Computed values

Within LAK on r2SCAN geometries, a Ga atom (bonded to 4 O; to 5 O without the defect; 3.59 Å from the defect) at an O vacancy holding one H (charge +1; as H on metal; the missing O was bonded to 3 In and 1 Zn; nearest metals Zn at 2.1 Å, In at 2.1 Å, In at 2.6 Å, In at 2.8 Å and Ga at 3.0 Å) in amorphous InGaZnO4 (a-InGaZnO4) (remark: such values missed their lab check; a learned potential made the glass; the structure isn't a minimum in HSE06) is found to have a quadrupole coupling C_Q of ⁷¹Ga of -30.6 MHz.